FeCo3Pt2Ni6 (space group Immm) | PET-OMat-S (machine-learned potential) | Voigt–Reuss–Hill shear modulus: 87.81 GPa | Hill-averaged Young's modulus: 227.0 GPa | maximum phonon frequency at Γ (simulation cell): 255.4 cm^-1 | FePt5Ni6–FeCo5Ni6 mixing energy (Immm endmembers as reference): -3.182 meV atom⁻¹ | VRH Poisson's ratio: 0.293 | isotropic aggregate V_P: 5.116 km s⁻¹
K2TeI2Br2 (space group Fmmm) | hybrid DFT (HSE06) | Voigt–Reuss–Hill shear modulus: 4.18 GPa | Hill-averaged Young's modulus: 10.84 GPa | K2TeI4–K2TeBr4 mixing energy (I4/mmm endmembers as reference): -1.450 meV atom⁻¹ | VRH Poisson's ratio: 0.297 | isotropic aggregate V_P: 2.009 km s⁻¹ | isotropic aggregate V_S: 1.080 km s⁻¹
Hf3Ti4C7 (space group R-3m) | PET-MAD-S 1.6 (machine-learned potential) | Voigt–Reuss–Hill shear modulus: 178.3 GPa | Hill-averaged Young's modulus: 424.0 GPa | C11: 468.8 GPa | C12: 115.6 GPa | C13: 107.1 GPa | C33: 447.3 GPa
Sc3Rh2Ag (space group P4/mmm) | PET-OMat-S (machine-learned potential) | Voigt–Reuss–Hill shear modulus: 47.52 GPa | Hill-averaged Young's modulus: 124.2 GPa | C11: 186.4 GPa | C12: 75.51 GPa | C13: 75.13 GPa | C33: 148.7 GPa
Ti2NbAl9 (space group Immm) | PET-MAD-S 1.6 (machine-learned potential) | Voigt–Reuss–Hill shear modulus: 91.41 GPa | Hill-averaged Young's modulus: 212.9 GPa | VRH Poisson's ratio: 0.165 | isotropic aggregate V_P: 7.731 km s⁻¹ | isotropic aggregate V_S: 4.898 km s⁻¹ | Debye temperature from elastic constants: 641.0 K
Ir4Ni5 (space group I4/mmm) | PET-OMat-S (machine-learned potential) | Voigt–Reuss–Hill shear modulus: 112.6 GPa | Hill-averaged Young's modulus: 294.4 GPa | C11: 431.8 GPa | C12: 147.4 GPa | C13: 200.2 GPa | C33: 336.8 GPa
HfZrCN (space group P3m1) | PET-OMat-S (machine-learned potential) | Voigt–Reuss–Hill shear modulus: 138.5 GPa | Hill-averaged Young's modulus: 345.9 GPa | C11: 430.9 GPa | C12: 134.5 GPa | C13: 120.3 GPa | C33: 450.6 GPa
Y5ScP2As3Sb (space group Cm) | PET-OMat-S (machine-learned potential) | Voigt–Reuss–Hill shear modulus: 46.00 GPa | Hill-averaged Young's modulus: 114.1 GPa | maximum phonon frequency at Γ (simulation cell): 276.6 cm^-1 | Sc6P2As3Sb–Y6P2As3Sb mixing energy (C2/m endmembers as reference): 22.03 meV atom⁻¹ | VRH Poisson's ratio: 0.240 | isotropic aggregate V_P: 5.132 km s⁻¹
Mg2TiAu3 (space group P4/mmm) | MACE-MPA-0 (machine-learned potential) | Voigt–Reuss–Hill shear modulus: 32.54 GPa | Hill-averaged Young's modulus: 86.81 GPa | C11: 105.2 GPa | C12: 70.81 GPa | C13: 80.92 GPa | C33: 112.0 GPa
Ca3Pd2Au (space group Cmmm) | PET-OMat-S (machine-learned potential) | Voigt–Reuss–Hill shear modulus: 21.63 GPa | Hill-averaged Young's modulus: 56.97 GPa | VRH Poisson's ratio: 0.317 | isotropic aggregate V_P: 3.551 km s⁻¹ | isotropic aggregate V_S: 1.838 km s⁻¹ | Debye temperature from elastic constants: 215.7 K
Hf3ZrO8 (space group I-42m) | DFT (r2SCAN) | Voigt–Reuss–Hill shear modulus: 67.11 GPa | Hill-averaged Young's modulus: 181.2 GPa | HfO2–ZrO2 mixing energy (P42/nmc endmembers as reference): 0.847 meV atom⁻¹ | VRH Poisson's ratio: 0.350
Pd4Ge4SeS3 (space group P1) | PET-OMat-S (machine-learned potential) | Voigt–Reuss–Hill shear modulus: 48.77 GPa | Hill-averaged Young's modulus: 126.5 GPa | maximum phonon frequency at Γ (simulation cell): 312.4 cm^-1 | PdGeS–PdGeSe mixing energy (Pca21 endmembers as reference): 6.073 meV atom⁻¹ | VRH Poisson's ratio: 0.297 | isotropic aggregate V_P: 4.967 km s⁻¹